{"compound": "orthorhombic MgSnTa2O8", "space_group": "Amm2", "system": "(010) biaxial strain, ε = +1%", "method": "GGA-PBE", "lattice constant a [Å]": 6.424, "lattice constant b [Å]": 5.639, "lattice constant c [Å]": 9.477, "density [g/cm³]": 6.123, "mean distance to the nearest neighbour [Å]": 1.934, "shortest distance from Ta to its first shell of neighbours [Å]": 1.838}
{"compound": "rhombohedral SnSi4C5", "space_group": "R3m", "method": "GGA-PBEsol", "lattice constant a [Å]": 3.175, "lattice constant c [Å]": 39.17, "density [g/cm³]": 4.240, "mean distance to the nearest neighbour [Å]": 1.901, "shortest distance from Sn to its first shell of neighbours [Å]": 2.052, "longest distance from Sn to its first shell of neighbours [Å]": 2.192}
{"compound": "trigonal WMo2S6", "space_group": "P3m1", "system": "uniaxial strain ∥ [11-20]: -1%", "method": "PBE+D3(BJ)", "lattice constant a [Å]": 3.151, "lattice constant c [Å]": 18.05, "density [g/cm³]": 6.116, "mean distance to the nearest neighbour [Å]": 2.396, "shortest distance from W to its first shell of neighbours [Å]": 2.401, "longest distance from W to its first shell of neighbours [Å]": 2.410}
{"compound": "orthorhombic NaHZnSiO4", "space_group": "P212121", "system": "(100) biaxial strain, ε = +2.25%", "method": "GGA-PBEsol", "lattice constant a [Å]": 5.085, "lattice constant b [Å]": 7.831, "lattice constant c [Å]": 9.545, "density [g/cm³]": 3.171, "mean distance to the nearest neighbour [Å]": 1.612, "shortest distance from Na to its first shell of neighbours [Å]": 2.448}
{"compound": "rhombohedral GaFeO3", "space_group": "R32", "system": "(11-20) biaxial strain, ε = -1.2%", "experimental value": "unstrained GaFeO3 (Pna21): density 5330 kg/m³", "method": "GGA-PBE", "remark": "not the ground state", "lattice constant a [Å]": 5.077, "lattice constant c [Å]": 13.58, "density [g/cm³]": 5.640, "mean distance to the nearest neighbour [Å]": 1.954, "shortest distance from Ga to its first shell of neighbours [Å]": 1.941, "longest distance from Ga to its first shell of neighbours [Å]": 2.119}
{"compound": "monoclinic NaFeO2", "space_group": "C2/m", "system": "(001) biaxial strain, ε = +2%", "experimental value": "unstrained NaFeO2 (phase not stated): density 4.05 g/cm³", "method": "GGA-PBEsol", "lattice constant a [Å]": 5.436, "lattice constant c [Å]": 5.548, "density [g/cm³]": 4.306, "strain normal to the (001) plane [%]": -1.188}
{"compound": "orthorhombic Sn2GeSiO8", "space_group": "Cmm2", "method": "GGA-PBEsol", "lattice constant a [Å]": 6.407, "lattice constant b [Å]": 6.422, "lattice constant c [Å]": 6.027, "density [g/cm³]": 6.242, "mean distance to the nearest neighbour [Å]": 1.874}
{"compound": "orthorhombic MnNiZn2Te4", "space_group": "Pmm2", "system": "(001) biaxial strain, ε = -2%", "method": "GGA-PBE", "remark": "doubtful", "lattice constant a [Å]": 4.231, "lattice constant b [Å]": 8.414, "lattice constant c [Å]": 6.280, "density [g/cm³]": 5.606, "mean distance to the nearest neighbour [Å]": 2.592, "shortest distance from Zn to its first shell of neighbours [Å]": 2.650}